Computed values

- GeAl₂ (P-3m1): PBEsol density of states within about 0.2 eV of the Fermi level 0.425 states/eV per atom
- LaIrIn₅ intermetallic (P4/mmm), biaxially strained by +1.6% in the (001) plane: PBE density of states within about 0.2 eV of the Fermi level 0.339 states/eV per atom, energy relative to the unstrained cell 4.792 meV/atom, mean in-plane stress, positive in tension 1.887 GPa
- TiRe intermetallic (Cmmm): PBE+SOC density of states within about 0.2 eV of the Fermi level 1.004 states/eV per atom, mean Fermi velocity 4.265 10⁵ m/s
- Ti₆BSi₂ (P-62m), biaxially strained by +2% in the (0001) plane: r2SCAN density of states within about 0.2 eV of the Fermi level 0.565 states/eV per atom